MnNiPdO6 in P312 by DFT-PBEsol -> largest local spin magnetic moment μ<sub>spin</sub> 2.889 μ_B
Sc3VO4Br4 in Fmm2, at 6 GPa by LDA (VWN) -> largest local spin magnetic moment μ<sub>spin</sub> 1.601 μ_B
MnPbO3 in R-3 by DFT-r2SCAN -> largest local spin magnetic moment μ<sub>spin</sub> 2.593 μ_B
Cl<sub>5</sub>CrLi<sub>2</sub>O in No. 8 by SCAN -> largest local spin magnetic moment μ<sub>spin</sub> 1.141 μ_B
CoLa<sub>2</sub>NiO<sub>6</sub> in No. 148 by mBEEF -> largest local spin magnetic moment μ<sub>spin</sub> 1.493 μ_B
MnPtF6 in R-3, +3% uniaxial strain along [11-20] by AM05 -> largest local spin magnetic moment μ<sub>spin</sub> 4.451 μ_B
O<sub>4</sub>Rb<sub>4</sub>Ru in No. 12, [100]–[010] shear strain: +1.12% by DFT-PBEsol -> largest local spin magnetic moment μ<sub>spin</sub> 1.028 μ_B, strain energy 0.063 meV/atom, shear stress τ 0.086 GPa
Cu<sub>7</sub>Ti in No. 225, lattice parameters set to TiIr<sub>7</sub> values by optB86b-vdW (remark: doubtful) -> largest local spin magnetic moment μ<sub>spin</sub> 0.585 μ_B
F<sub>6</sub>NiPRb in No. 143 by r2SCAN+rVV10 -> largest local spin magnetic moment μ<sub>spin</sub> 1.670 μ_B
CuGdO<sub>2</sub> in No. 194, under 3 GPa pressure by DFT-PBEsol -> largest local spin magnetic moment μ<sub>spin</sub> 6.836 μ_B
F<sub>6</sub>FeLi in No. 148, [0001]–[11-20] shear strain: +1.8% by DFT-r2SCAN -> largest local spin magnetic moment μ<sub>spin</sub> 2.386 μ_B, strain energy 0.281 meV/atom, shear stress τ 0.442 GPa
AuCrO2 in P63/mmc by r2SCAN+SOC (remark: not the ground state) -> largest local spin magnetic moment μ<sub>spin</sub> 2.901 μ_B, highest atom-resolved orbital moment m<sub>L</sub> in absolute value 0.019 μ_B